{"formula": "V3LiO8", "sg": "P2_1/m", "xc": "HSEsol", "computed band-gap energy [eV]": 3.0}